Calculated properties

According to DFT-HSE06, H interstitial in amorphous In-Ga-Zn-O (In:Ga:Zn = 3:1:2) (S3 (168-atom structural model)) (remark: a learned potential made the glass; not checked against measurements; the RPA puts such levels lower in energy; the trap may ionise in a larger cell) has a transition level below conduction band (+1/-1, between each charge's most stable site) of -0.77 eV. According to optB88-vdW on rev-vdW-DF2 geometries, an ordered monolayer of the amine C12H27N (R-NH2 → RNH2*, R = dodecyl) on clean Ru(0001) (packing density 3.97 molecules/nm², 1 per supercell) (remark: this kind of calculation missed its lab check; such changes were mostly too negative; noisy by about 0.05 eV) has a change in work function on coating of -2.67 eV. According to BEEF-vdW on rescaled rev-vdW-DF2 geometries, As in place of one Si atom 3.0 Å below the Co/Si-terminated CoSi(100) surface (remark: the same calculation in rev-vdW-DF2 missed its lab check on pure metals; the clean slab may be magnetic) has a substitution energy (As taken from gaseous AsH3 minus 3/2 H2, Si returned to solid Si) of 0.68 eV. At the HSE06 ΔSCF on r2SCAN+rVV10 geometries level, a C atom (in C4F5; bonded to 2 C and F; C-C 1.33 to 1.43 Å, C-F 1.37 Å) of reacted hexafluorobutadiene (split into C4F5 (on N) and F (on Si)) on amorphous Si3N4 (NH2: 4.3 nm⁻², NH: 4.3 nm⁻²) (θ = 0.86 nm⁻²) (remark: not checked against measurements; one small patch, and a learned potential made the glass; the surface is metastable, as it has a lower form; other products may be lower; less sure, as electrons probably drifted into a level that the hole pulls down) shows a core-level C 1s binding-energy shift (relative to C bonded to 2 C and F in gaseous C4F6) of -2.65 eV. At the r2SCAN+rVV10 level, the band of the umbrella of CH3 bonded to Si (2 modes per cell) at the reacting site after the step O-H* + SiMe2(NMe2)2 → O-SiMe2(NMe2)* + HNMe2 on hydroxylated α-Al2O3(0001), with 15.3 bridging OH per nm² (1.4 nm² cell) (remark: such values missed their lab check in r2SCAN+rVV10; the product may have lower forms) shows a harmonic wavenumber of the band's lowest mode of 1243 cm-1, a harmonic wavenumber of the band's highest mode of 1252 cm-1, a harmonic wavenumber (as seen by a field normal to the surface) of 1251 cm-1 and a harmonic wavenumber (as seen by a field parallel to the surface) of 1246 cm-1. According to DFT (LDA), polar orthorhombic ZrO2 (space group 29) with a cation-site Si fraction of 6.25% (coherent with the (001) plane of the polar phase at +2% biaxial strain, in its own most stable orientation, one SQS supercell (Zr30Si2O64)) (remark: not checked against measurements; the best-oriented polar phase is strongly distorted) has a shortest edge of the pseudocubic cell of 4.936 Å, a middle edge of the pseudocubic cell of 5.104 Å and a longest edge of the pseudocubic cell of 5.342 Å. At the HSE06 on r2SCAN geometries level, an O atom (bonded to 2 In and 1 Zn at 1.89 to 2.11 Å) in low-density amorphous structure of InGaZnO4 at 5.53 grams per cubic centimetre (defect-free, melt-quenched sample 8) (remark: such values missed their lab check; a learned potential made the glass) shows a quadrupole coupling C_Q of ¹⁷O of 4.34 MHz. At the r2SCAN-D4/SMD//B3LYP-D4 level, the formation of Ti(OH)3(NH2) and TiF(OH)3 from HF and Ti(OH)3(NHTi(OH)3) in an aqueous medium (solutes in molecular (undissociated) form, 1 M in pure water, implicit solvation only) (remark: checked against only a few measurements; the continuum hydrates HF too weakly) shows a Gibbs energy of reaction at 25 °C of -127.7 kJ/mol. At the DFT-r2SCAN level, an O atom (bonded to 2 In and 1 Ga; 3.18 Å from the defect) at interstitial H (charge +1; as a hydroxyl; nearest metals Zn at 2.5 Å, In at 2.5 Å, Ga at 2.5 Å, Zn at 2.6 Å and In at 2.7 Å) in amorphous indium gallium zinc oxide with an atomic ratio of In:Ga:Zn = 1:3:2 (remark: such values missed their lab check; a learned potential made the glass) shows a quadrupole coupling C_Q of ¹⁷O of 3.79 MHz and a field-gradient asymmetry η of 0.60. According to rev-vdW-DF2, the band of the torsion of NH2 bonded to Al (mixed with the wag of NH2 bonded to Al; the higher in wavenumber of 2 such; one mode per cell) on AlN(0001) surface with 75% of the surface Al sites terminated by NH2 and 25% by NH3 (1.0 nm² per periodic cell) (remark: the slab has an unscreened polarization field) has a harmonic wavenumber of 610 cm-1. At the a collision-limit estimate on ωB97M-V//PBE0-D3(BJ) level, the gas-phase reaction TeH(iBu) → TeH + iBu (remark: not checked against measurements; spin-orbit coupling is treated only roughly) shows a log10 of an upper bound on the high-pressure rate constant in s⁻¹ (200 °C) of -5.3, a log10 of an upper bound on the high-pressure rate constant in s⁻¹ (300 °C) of -1.3 and a log10 of an upper bound on the high-pressure rate constant in s⁻¹ (400 °C) of 1.6. At the transition-state theory on HSE06-D3(BJ)//r2SCAN+rVV10 level, the reaction HfCl4 → HfCl3* + Cl* at a full inhibitor layer of bis(dimethylamino)dimethylsilane (bound by SiMe2(NMe2)2 + H* → SiC4H12N* + C2H7N; 1.7 per nm²), less one molecule per cell, on amorphous HfO2 with 6.7×10¹⁴ OH/cm² (in-plane cell area 1.19 nm², pressure of the gas 10 Pa) (remark: not checked against measurements; one patch of a glass that a learned potential made; the product can fall back, so it assumes a further step that takes 1 s; with estimated vibrations) shows a log10 of the net rate per site in s⁻¹, ignoring competing reactions (150 °C) of -0.8, a log10 of the net rate per site in s⁻¹, ignoring competing reactions (250 °C) of -0.5 and a log10 of the net rate per site in s⁻¹, ignoring competing reactions (350 °C) of -0.2. At the LAK on r2SCAN geometries level, an O atom (bonded to 1 Ga and 2 Zn; to 1 Ga and 3 Zn without the defect; 2.76 Å from the defect) at interstitial H (charge -1; as a hydroxyl; nearest metals Ga at 2.5 Å, Ga at 2.5 Å, Zn at 2.5 Å, Zn at 2.6 Å and Zn at 2.8 Å) in amorphous Ga-Zn mixed oxide with a molar Ga-to-Zn ratio of 1:1 (remark: such values missed their lab check; a learned potential made the glass; metals trap two of the electrons, and in HSE06 such forms are almost never as stable as charge +1) shows a quadrupole coupling C_Q of ¹⁷O of 4.73 MHz. According to r2SCAN with HSE06 band edges, a nickel atom occupying an aluminum lattice site in monoclinic ordered Sc0.125Al0.875N (No. 8) (ordered alloy, Wyckoff position 2a, coordinated by 4 N at an average distance of 1.91 Å) (remark: a charge may not be stable; this method missed its lab check) has a lowest stable charge of -3 e. According to ωB97M-V/SMD//B3LYP-D4 with no outer waters, the aqueous conversion of [LaF3(OH)(H2O)3]⁻ (distorted capped trigonal prismatic, singlet) to [LaF3(OH)]⁻ (tetrahedral, singlet) (liquid water as the balancing species) (remark: not checked against measurements) has a standard Gibbs energy change at 25 °C of -19.4 kJ/mol. At the HSE06 (partly with r2SCAN force constants) + T-matrix and Boltzmann transport level, a bismuth atom occupying an arsenic lattice site in zinc-blende gallium arsenide (No. 216) (charge state 0, defect concentration 1×10²⁰ cm⁻³, T = 300 K, within the RTA) (remark: the same calculation in r2SCAN missed its lab check) shows a phonon frequency (below which 50% of the heat is carried) of 2.0 THz and a phonon mean free path (below which 50% of the heat is carried) of 110 nm. According to DFT-PBEsol, F_O in an amorphous-HfO2 stack with Ti3AlC(001) electrodes on both sides (1.8 Å from the outermost atomic plane of the electrode at interface 1, coordinated by 1 Al and 2 Hf, 7.2×10¹³ cm⁻²) (remark: one site in one model; includes a wider rearrangement of the stack; not checked against measurements) has a formation energy at the electrode's Fermi level (against F2 molecules and O2 molecules) of 0.71 eV. According to rev-vdW-DF2, splitting of SiHCH3* into co-products CH3* and SiH* on the (110) face of tungsten has a C-Si distance in the transition state (breaking bond) of 2.32 Å, a magnitude of the transition state's imaginary frequency (rigid slab) of 309 cm-1, a net Bader charge on the adsorbate in the transition state of -0.40 e and a zero-point correction to the forward barrier of -0.03 eV. At the DFT-r2SCAN level, an O vacancy with added NH near the interface of amorphous HfO2 on amorphous InGaZn4O7 (0.2 Å deep in a-HfO2, measured from interface 1) (remark: one site in one model; the defect moves or rebonds away from this site; a lower structure may be missing; includes a wider rearrangement of the stack; not checked against measurements) shows a binding energy (positive if bound) relative to a free NH radical (charge +2 before and after) of 0.79 eV. According to LAK on r2SCAN geometries, an O atom (bonded to 3 Ga at 1.89 to 1.95 Å) in amorphous indium gallium zinc oxide with an atomic ratio of In:Ga:Zn = 2:3:1 (defect-free, melt-quenched sample 2) (remark: such values missed their lab check; a learned potential made the glass) has a quadrupole coupling C_Q of ¹⁷O of 4.45 MHz. At the ωB97X-D3(BJ) level, gaseous GaH2F⁻ (doublet, anion of: fluorodihydridogallium) shows a Ga-H distance (center to ligand) of 1.623 Å, a Ga-F distance of 1.857 Å, a F-Ga-H angle of 106 degrees and a H-Ga-H angle of 114 degrees. At the r2SCAN on r2SCAN+rVV10 geometries level, La in place of Hf at the head-to-tail 90° domain wall on (011) in polar orthorhombic (Pca21) HfO2 (a twin that exchanges b and c, by the operation (a,c,b), charge -1, defect at (0.5, 0.5, 0) of the non-polar parent's cell, one defect per 74 Å² of wall, wall moving with oxygen staying in its cation tetrahedron) (remark: not checked against measurements; the periodic cell distorts the wall's potential step; the wall slides freely from some places; uncorrected for its images' field, which can attract the wall) shows a highest overall climb for the wall to pass the defect (easier direction) of 0.455 eV and a highest overall climb for the wall to pass the defect (harder direction) of 0.526 eV. According to PBEsol on r2SCAN+rVV10 geometries, a (111)-cut slab of cubic ZrO2 (P-43m) with 5 cationic layers and vacuum on both sides (after adsorption of 1 HF per 45 Å² on each of the two surfaces) (remark: not checked against measurements; the film left that phase as it relaxed, and what it became depends on the search; the bare film was held to its symmetry) has an energy change from the bare film (per HF taken up, negative if favorable) of -2.249 eV. At the rev-vdW-DF2//r2SCAN+rVV10 level, the reaction [C2H3O2]* + MoO2Br2 → Br* + [C2H3O2]MoO2Br at a full inhibitor layer of acetic acid (bound by AcOH + OH* → C2H3O2* + H2O; 3.4 per nm²) on amorphous SiO2 with 4.1 OH per nm² (1.45 nm² cell) (remark: not checked against measurements; one patch of a glass that a learned potential made; the slab has a lower form) shows a reaction energy (from the separated reactants to the separated products) of 0.69 eV.